First-principles data

[r2SCAN+U] triclinic Cs2 Fe2 O9 P2 (space group P-1): heat of formation = -2.28 eV/atom
[r2SCAN+rVV10] orthorhombic Be1 Te2 Zn1 (space group Pmn2_1): avg. Bader vol. (Zn) = 16.2 Å^3, avg. Bader vol. (Be) = 3.2 Å^3, avg. Bader vol. (Te) = 40.7 Å^3
[r2SCAN] monoclinic La1 Ni1 Y1 (space group P2_1/m): heat of formation = -0.21 eV/atom
[r2SCAN] monoclinic Ni1 Ru3 Sb8 (space group P2/m): site-projected magnetic moment of Ni = 0.04 μ_B
[r2SCAN] rhombohedral Cs1 Np3 O12 Rb2 (space group R-3m): 5p-projected electron count per Cs site in the occupied bands = 5.9, cesium 5p band centre (filled states only, valence band top at zero) = -6.25 eV, 4p-projected electron count per Rb site in the occupied bands = 6.0, rubidium 4p band centre (filled states only, valence band top at zero) = -9.34 eV, 6d-projected electron count per Np site in the occupied bands = 1.7, neptunium 6d band centre (filled states only, valence band top at zero) = -3.41 eV
[r2SCAN+rVV10] C12H20N12Na2NiO18 (space group P-1): Ni quadrupolar coupling constant CQ (absolute value) = 90.5 MHz, maximum nickel nuclear quadrupole resonance (NQR) frequency = 45.6 MHz
[r2SCAN+rVV10] RbKSiOSeS (space group P-1): K quadrupolar coupling constant CQ (absolute value) = 2.41 MHz, maximum potassium nuclear quadrupole resonance (NQR) frequency = 1.34 MHz, silicon electric field gradient (Vzz) = 3.45 ×10²¹ V/m², Si quadrupolar asymmetry parameter ηQ = 0.37, oxygen electric field gradient (Vzz) = 6.46 ×10²¹ V/m², O quadrupolar asymmetry parameter ηQ = 0.80
[r2SCAN+U] triclinic As4 Cu3 H1 Na5 O16 (space group P-1): 4p-projected electron count per As site in the occupied bands = 1.2, arsenic 4p band centre (filled states only, valence band top at zero) = -4.73 eV, 2p-projected electron count per O site in the occupied bands = 5.1, oxygen 2p band centre (filled states only, valence band top at zero) = -2.57 eV
[r2SCAN+rVV10 shifted to the HSE06 gap] Sr2Bi2Se5 (space group P-3m1): ordinary refractive index at 589 nm = 3.91, refractive index at 589 nm for light polarized along c = 3.39
[r2SCAN] tetragonal Ba1 Sn2 Zn2 (space group I4/mmm): ρλ along the worst axis = 52.1 ×10⁻¹⁶ Ω m²
[r2SCAN+rVV10] PdSn4As2 (space group C2/m): ε″ (interband, 3 eV) = 17, ε″ (interband, 5 eV) = 7.4
[r2SCAN+rVV10] tetragonal Bi2 Hg1 Sn2 (space group I4/mmm) (remark: elastically unstable): elastic constant C11 = 13.2 GPa, elastic constant C12 = 29.1 GPa, elastic constant C13 = 23.1 GPa, elastic constant C33 = 42.9 GPa, elastic constant C44 = -2.0 GPa, elastic constant C66 = 9.9 GPa
[r2SCAN+U] orthorhombic Ga1 Mo1 O8 Sr4 (space group Cmmm): mean combined spin moment of each Mo atom and the polarization it induces = 1 μ_B
[r2SCAN] Sc2InGa (space group Pmma): indium electric field gradient (Vzz) = -1.52 ×10²¹ V/m², In quadrupolar asymmetry parameter ηQ = 0.10, In quadrupolar coupling constant CQ (absolute value) = 28.4 MHz, maximum indium nuclear quadrupole resonance (NQR) frequency = 4.74 MHz, gallium electric field gradient (Vzz) = -1.52 ×10²¹ V/m², Ga quadrupolar asymmetry parameter ηQ = 0.64
[r2SCAN+rVV10] C20H24N4O8 (space group P-1): conduction-band density-of-states effective mass = 9.1 m_0, conduction-band effective DOS at room temperature = 6.9e+20 per cm³, CB1–CB2 separation = 0.41 eV, effective mass of a hole (m*h) = 3.3 m_0, valence band DOS mass = 4.1 m_0, hole effective density of states (Nv) at room temperature = 2.1e+20 per cm³
[r2SCAN] orthorhombic Te1 Ti2 (space group Pnnm): avg. Bader vol. (Ti) = 14.2 Å^3, avg. Bader vol. (Te) = 29.4 Å^3
[r2SCAN shifted to the HSE06 gap] KEu(SO4)F (space group P-1): direct absorption edge (α = 1 μm⁻¹) = 4.06 eV, calculated absorption threshold measured from the band-gap energy = 0.90 eV, direct absorption edge (α = 10 μm⁻¹) = 4.29 eV, direct contribution to the absorption coefficient at 589 nm = 0.00 per μm, ideal solar conversion efficiency of a 0.5 micron thick PV cell without phonon-assisted absorption = 0.4 %
[r2SCAN] hexagonal C2 Ge1 N1 Nb4 (space group P-6m2): 2p-projected electron count per C site in the occupied bands = 3.2, centre of gravity of the occupied C 2p states with respect to the Fermi energy = -5.02 eV, 2p-projected electron count per N site in the occupied bands = 4.1, centre of gravity of the occupied N 2p states with respect to the Fermi energy = -4.96 eV
[r2SCAN] tetragonal Au3 Ba2 In4 Sb1 (space group P-4m2): 5p-projected electron count per Ba site in the occupied bands = 6.0, centre of gravity of the occupied Ba 5p states with respect to the Fermi energy = -13.93 eV, 5d-projected electron count per Au site in the occupied bands = 9.7, centre of gravity of the occupied Au 5d states with respect to the Fermi energy = -4.60 eV, 5s-projected electron count per In site in the occupied bands = 1.4, centre of gravity of the occupied In 5s states with respect to the Fermi energy = -5.33 eV
[r2SCAN] triclinic Cd1 O6 S1 Yb2 (space group P-1): N(EF) with SOC = 0.93 per eV per atom
[r2SCAN+rVV10] Cs2RaBr4 (space group I-42d): effective mass of electrons = 0.33 m_0
[r2SCAN] tetragonal F6 Hg1 K2 Pb1 (space group P4mm): calculated Eg^dir (with SOC) = 3.22 eV
[r2SCAN] monoclinic Ba4 Bi3 O12 Tl1 (space group C2/m): daylight transmittance of a 10 nm film = 80 %, hyperbolic bandwidth = 0.00 eV, mean imaginary dielectric constant ε₂ due to interband transitions at wavelengths of 800 to 2500 nm = 5.0
[r2SCAN+U] Cs2U3TaO12 (space group C2/m): bulk modulus K = 84 GPa
[r2SCAN+rVV10] cubic Au1 Bi1 Ca1 (space group F-43m): elastic constant C11 = 95.5 GPa, elastic constant C12 = 43.9 GPa, elastic constant C44 = 31.2 GPa
[r2SCAN] Mg3MnTe4 (space group P-4m2): AFM ordering temperature (TN) = 74 K, mean-field ordering temperature = 183 K, ΘCW = -184 K, total magnon bandwidth W_mag = 20 meV, spin-wave velocity along the fastest direction = 9.3 km s⁻¹
[r2SCAN] NbNi5Cu2 (space group I4/mmm): Nb 4d PDOS at EF (states/eV/Nb atom) = 0.41, Ni 3d PDOS at EF (states/eV/Ni atom) = 0.40, Cu 3d PDOS at EF (states/eV/Cu atom) = 0.17
[r2SCAN] orthorhombic Al2 Y1 Zn10 (space group Fmmm): ε″ (interband, 0.5 eV) = 58, ε″ (interband, 0.75 eV) = 45, ε″ (interband, 1 eV) = 42, ε″ (interband, 1.25 eV) = 54, ε″ (interband, 1.5 eV) = 55, ε″ (interband, 2 eV) = 46
[r2SCAN] orthorhombic Au3 In1 La2 (space group Fmmm): ε″ (interband, 0.5 eV) = 79, ε″ (interband, 0.75 eV) = 53, ε″ (interband, 1 eV) = 32, ε″ (interband, 1.25 eV) = 23, ε″ (interband, 1.5 eV) = 19, ε″ (interband, 2 eV) = 13
[r2SCAN shifted to the HSE06 gap] triclinic Ge2 La6 Rh1 S14 (space group P1): refractive index n at 13° from [100] (λ = 589 nm) = 2.69, 589 nm refractive index along an indicatrix axis inclined at 25° to b = 2.77, refractive index at 56° from [001] at a wavelength of 589 nm = 2.80
[r2SCAN] trigonal Au2 Mg6 Pd1 (space group P-3m1): average Bader charge of Mg = 1.46 e, average Bader charge of Pd = -1.86 e, average Bader charge of Au = -3.46 e
[r2SCAN] monoclinic B2 Ca1 Ge1 O6 (space group C2/c): bulk modulus K = 137 GPa